First-principles data

Na2HoF5 [C222] by DFT (r2SCAN) -> formation energy -3.70 eV atom⁻¹
LaSbS3 [P21/c] by QSGW with the vertex -> Eg (QSGW with vertex corrections) 2.52 eV, minimum direct band gap from QSGW with vertex corrections 2.55 eV
SrC2N4H2 [C2/c] by r2SCANh -> optical dielectric constant 2.82, lowest zone-centre optical mode frequency 98 cm^-1, top of the phonon spectrum at Γ with the LO–TO correction applied 3474 cm^-1
Ca2Ir2Ge [Immm] by DFT (r2SCAN) -> mean atomic volume 20.4 Å³ per atom